| formula | case | theory | remark | Al 2p3/2 core ionization energy (relative to the vacuum level of the surface with no adsorbate, calibrated using one experimental peak) [eV] |
|---|---|---|---|---|
| bare non-crystalline Al2O3 | surface Al atom (bonded to 5 O; 2.5 Å below the adsorbate-free surface's top heavy atom) beside intact adsorbed RuCp2, at a coverage of 0.90/nm² | r2SCAN ΔSCF on r2SCAN+rVV10 geometries | its lab check passed, but had no case like this; one small patch, and a learned potential made the glass; its calibration, in a metal, may not carry over; a bond of the surface opens | 80.18 |
| AlN(0001) slab with three F adatoms per four first-layer Al atoms | surface Al atom (bonded to F and 3 N; 1.7 Å below the adsorbate-free surface's top heavy atom; one of 3 alike) beside intact adsorbed aniline, at a coverage of 1.00/nm² | PBEsol ΔSCF on r2SCAN+rVV10 geometries | its lab check passed, but had no case like this; the slab has an unscreened polarization field; the slab's own field lowers the top's lines by roughly 0.55 eV against the substrate's; its calibration, in a metal, may not carry over; a bond of the surface opens | 79.54 |